Simulation summary

* In4ZnTi5 (P4/mmm, No. 123): r²SCAN formation enthalpy -0.26 eV per atom
* GaIrTa (P-62m, No. 189): r²SCAN atomic volume 15.4 A^3/atom
* V2O3F3 (P1, No. 1): r2SCAN+U band gap pressure coefficient -11.8 meV/GPa, calculated band gap volume deformation potential 0.32 eV, calculated direct-gap volume deformation potential aV 0.16 eV, d ln M/d ln V 0.16, bulk modulus (K) 26.9 GPa
* CuO2F3 (P2/m, No. 10): r2SCAN+rVV10 elastic stiffness C46 1.3 GPa
* C12H13NO5 (P21): r2SCAN+rVV10 N 2p orbital occupancy per atom 3.6, occupied N 2p band centre relative to the VBM -3.99 eV
* Au5Cu2Pd2 (P-1, No. 2): r²SCAN ρ × λ (worst axis) 14.7 ×10⁻¹⁶ Ω m²
* ReBaCl6 (R-3, No. 148): r2SCAN+rVV10 shifted to the HSE06 gap long-wavelength limit of the optical refractive index n∞ 1.91, ε∞ 3.65, RI at 589 nm 1.97, double refraction at long wavelengths 0.009, Δn at 589 nm 0.013, Abbe's number 18
* FrCuBr3 (I4/mmm): r2SCAN+rVV10 electron band mass 0.31 m_e
* SbCl3F2 (I-4, No. 82): r2SCAN+rVV10 formation enthalpy -1.54 eV per atom
* H4OF2 (P2_1/c, No. 14): r2SCAN+rVV10 effective mass of electrons at an angle of 6° to the normal of the ab plane 0.54 m_e, electron effective mass along [010] 0.57 m_e, electron effective mass me* at 6° from a 0.58 m_e
* VRhMnSe4 (P1, No. 1): r2SCAN shifted to the HSE06 gap index of refraction at 36° to the b-axis for a wavelength of 589 nm 3.47, refractive index at 589 nm for light polarized at 39° to a 3.93, n (λ = 589 nm, E at 49° to c) 4.18
* MnMoV2B4 (Pmm2, No. 25): r²SCAN shear modulus 218 GPa, Young's modulus (Y) 514 GPa, Poisson ratio 0.18, mass density 6.64 g/cm^3, bulk modulus (K) 267 GPa, elastic anisotropy index Aᵁ 0.07